First-principles data

[vdW-DF] ScIrCoIn in F-43m (remark: doubtful: it includes the strain energy of another functional's geometry): ΔEf = -0.39 eV/atom
[DFT (PBEsol)] YLuS3 in Cmcm: ΔEf = -2.10 eV/atom
[DFT-LDA] SrAgAuSnS4 in C2 (remark: doubtful: it includes the strain energy of another functional's geometry): ΔEf = -0.76 eV/atom
[HSE06 hybrid DFT] Rh4Pd in Immm (remark: doubtful: it includes the strain energy of another functional's geometry): ΔEf = 0.06 eV/atom
[rev-vdW-DF2] HfSeHBr in R3m, free-standing 2D crystal, 1 layer (remark: doubtful: it includes the strain energy of another functional's geometry): ΔEf = -1.20 eV/atom
[WC] SrMg5Te2Se4 in C2 (remark: doubtful: it includes the strain energy of another functional's geometry): ΔEf = -1.28 eV/atom
[HSE06 hybrid DFT] MgCd3Zn2Te6 in Cm: ΔEf = -0.65 eV/atom
[DFT (PBEsol)] Nb2TeS2 in Cm: ΔEf = -0.92 eV/atom
[DFT-LDA] K3MoO3F3 in R3 (remark: doubtful: it includes the strain energy of another functional's geometry): ΔEf = -2.72 eV/atom
[r²SCAN+SOC] Hf2Ti3CN4 in I4mm (remark: doubtful: it includes the strain energy of another functional's geometry): ΔEf = -1.75 eV/atom
[HSE06 hybrid DFT] SrMg5Se2S4 in C2: ΔEf = -1.58 eV/atom
[DFT (PBEsol)] LaZnPO in P4/nmm: ΔEf = -1.92 eV/atom
[r2SCAN meta-GGA] Ti3W4 in R-3m: ΔEf = -0.01 eV/atom
[DFT-LDA] SrCaNH in Imma: ΔEf = -0.95 eV/atom
[HSE06 hybrid DFT] CaFePN in P4/nmm (remark: doubtful: it includes the strain energy of another functional's geometry): ΔEf = -0.69 eV/atom
[PET-OMat-S (machine-learned potential)] Mn6Fe2Co3Ge in Amm2: ΔEf = -0.03 eV/atom
[r2SCAN meta-GGA] Y2CoGa2 in C2/m (remark: doubtful: it includes the strain energy of another functional's geometry): ΔEf = -0.56 eV/atom
[DFT (PBEsol)] SrZn2As2 in I4/mmm: ΔEf = -0.60 eV/atom
[PET-OMat-S (machine-learned potential)] Fe2AgS3 in Cmce (remark: doubtful: it relaxed to a cell whose proportions differ from the given one's by over 8%): ΔEf = -0.32 eV/atom
[HSE06 hybrid DFT] Pb2ClF5 in I4mm: ΔEf = -1.95 eV/atom
[r²SCAN+rVV10] Ta2AlO6 in P42/mnm: ΔEf = -3.10 eV/atom
[N12] Sr2Ca2Si3GeN4 in Pm: ΔEf = -0.60 eV/atom
[DFT (PBEsol)] Ca2AlGaAs2O2 in Cm: ΔEf = -1.76 eV/atom
[DFT (PBEsol)] K2PbSn2Se4 in C2/m: ΔEf = -0.70 eV/atom